Crystal & Symmetry & Case & Method & Remark & Result \\
\hline
tetragonal Cd$_{2}$HgTe$_{3}$ & P$\bar{4}$m2, no. 115 & neutral missing Cd atom (v$_{\mathrm{Cd}}$) (site 2 of 3), supercell size: 24 atoms, reference: pure elements & optB88-vdW & doubtful: it includes the strain energy of another functional's geometry & defect formation energy 1.89 eV \\
Cd6ZnS7 & I-4m2 & neutral Zn-on-Cd antisite (site 1 of 3), 28-atom cell, from the pure elements & MACE-MPA-0 (machine-learned potential) & - & defect formation energy -0.25 eV \\
tetragonal Ca$_{4}$SnP(1 0 1) slab & P4/mmm, no. 123 & slab thickness = 12.3 Å & r²SCAN+SOC & - & density of states within about 0.2 eV of the Fermi level 0.485 states/eV per atom \\
orthorhombic Sc$_{3}$PdO & Cmcm, no. 63 & N on the O site (N$_{\mathrm{O}}$), site fraction 1/6 & HSE06 & - & density of states within about 0.4 eV of the Fermi level 0.559 states/eV per atom \\
orthorhombic Ga$_{2}$Al$_{3}$As$_{3}$Sb$_{2}$(0 1 0) slab & Imm2, no. 44 & slab thickness = 8.3 Å & LDA & - & ionization energy 4.88 eV \\
orthorhombic ZnCrAlS$_{4}$ & Imma, no. 74 & Ga on the Al site (Ga$_{\mathrm{Al}}$), site fraction 1/4 & r²SCAN+rVV10 & - & substitution energy 1.51 eV \\
Ca5Cu2In & Fmmm & neutral Ca vacancy (9-fold site), 32-atom cell & LDA & - & density of states within about 0.4 eV of the Fermi level 0.686 states/eV per atom \\
CsRbOsO4 & I-4 & K substituting for Rb, 1 in 4 & HSE06 & doubtful: it includes the strain energy of another functional's geometry & substitution energy -0.02 eV \\